Computed values

* MgNi₃P₂ (C2/m): DFT-r2SCAN volume 12.5 Å³/atom